First-principles data

formula; symmetry; case; measured; functional; remark; result
rhombohedral Au1 Ba2 Ca1; R3m; -; -; HISS; -; electronic density of states near the Fermi level (within about 0.4 eV) 0.927 states/eV per atom
triclinic Br1 Cl3 Cu1 Fe1; P1; neutral Fe-on-Cu antisite (Fe(Cu)), 24-site supercell; -; HSE06; doubtful; calculated widest gap in the density of states around EF 0.862 eV
cubic Ga1 Li1 Pt1 Zr1; F-43m; (110) facet, t_film = 11.1 Å; -; PET-OMAD-S+D3(BJ) (machine-learned potential); -; surface formation energy 2.38 J m⁻²
monoclinic indium niobate; -; Bi atom occupying a Nb lattice site (Bi(Nb)), 1 out of 4; -; HSE06; -; substitutional energy 7.50 eV
orthorhombic Ge11 Sn1; Pmm2; neutral Li interstitial (Li(i)), 24-site supercell; -; MS0; -; electronic density of states near the Fermi level (within about 0.4 eV) 0.204 states/eV per atom
tetragonal Fe1 Ta3 W2; P4/mmm; neutral Fe-on-Ta antisite (Fe(Ta)) (8-fold site), 24-site supercell, all Δμ = 0 relative to the elemental phases; -; r2SCAN+rVV10; -; formation energy 1.52 eV
rhombohedral Al1 La2 Rh3; R-3m; neutral H interstitial (H(i)), 24-site supercell, all Δμ = 0 relative to the elemental phases; -; rev-vdW-DF2; doubtful: it includes the strain energy of another functional's geometry; formation energy -0.02 eV
Ti2TaGe; P4/mmm; Pb substituting for Ge, 1 in 8; -; MS0; doubtful: it includes the strain energy of another functional's geometry; substitutional energy 1.45 eV
monoclinic Ag1 Cr1 Sr1 Te3; P2_1/m; (001) facet, t_film = 9.4 Å; -; BEEF-vdW; doubtful; workfunction 5.26 eV
tetragonal Fe1 In2 O4; I4_1/amd; neutral Fe vacancy defect (Vac(Fe)), 28-site supercell; -; PBEsol+DMFT; -; "long-time d-shell moment in the paramagnet (maximum over sites) 4.820 μ_B; largest instantaneous d-shell magnetic moment 4.837 μ_B"
BeS; P-3m1; -; BeS (F-43m): band gap = 5.5 eV; HSE06+D3; -; calculated bandgap energy 4.65 eV
cubic sodium hydride; Fm-3m; (001) facet, t_film = 7.2 Å; -; HSE06@PBE; -; EA 0.81 eV
Ca1 N6 Zr5; -; film with its surfaces parallel to the (010) planes, thickness ≈ 15 Å, indexed as {110} in the underlying cubic cell, As substituted for the outermost N; -; PBEsol; -; "mean NN distance 2.277 angstrom; thickness between the outermost atoms 14.92 angstrom; distance from a substituted site to the nearest host atom in the film 2.563 angstrom"
hexagonal Ga1 La1 Pd1; P-6m2; neutral La vacancy defect (Vac(La)), 36-site supercell; -; r2SCAN+SOC; -; electronic density of states near the Fermi level (within about 0.4 eV) 0.727 states/eV per atom
HfSnSe2Te2; P-3m1; Bi substituting for Hf, 1 in 4; -; HSE06+D3(BJ); -; electronic density of states near the Fermi level (within about 0.4 eV) 0.170 states/eV per atom
rhombohedral Al1 As2 B1; R3m; neutral Al vacancy defect (Vac(Al)) (site 2 of 2), 72-site supercell; -; mTASK; -; "calculated widest gap in the density of states around EF 0.827 eV; calculated highest occupied to lowest unoccupied eigenvalue gap 0.000 eV"
monoclinic Al2 As2 In2 P1 Sb1; Cm; -; -; HSE06; -; average distance d_avg from As to the 4 nearest atoms 2.553 angstrom
monoclinic Al1 Fe1 Ni4; C2/m; -; -; EAM (force field); -; minimum optical phonon frequency ω_min at the Γ point (imaginary modes negative) 111.5 cm-1
tetragonal palladium sulfide; P4_2/mmc; (101) facet, t_film = 9.1 Å; -; PBEsol; -; surface formation energy 0.76 J m⁻²
TlMnSbI6; P312; (11-20) surface, 11.3 Å film; -; HISS; -; E_vac − E_VBM 6.87 eV
orthorhombic Eu1 Fe1 O3; Pnma; (100) facet, t_film = 5.3 Å; -; PBEsol; not the ground state; net magnetization 2.00 μB/atom
orthorhombic Cs1 I5 Tl4; Immm; (001) facet, t_film = 12.5 Å; -; PBEsol; -; surface formation energy 0.16 J m⁻²
TiCu2Ga; Fm-3m; (110) surface, 8.4 Å film; -; WC; doubtful: it includes the strain energy of another functional's geometry; surface formation energy 1.81 J m⁻²
trigonal C1 I2 Y2; P-3m1; neutral Y vacancy defect (Vac(Y)), 45-site supercell; -; HSE06+D3(BJ); doubtful: differences from other cells or methods may come from unequal k-meshes, smearings or other settings; largest atomic spin magnetic moment 0.603 μ_B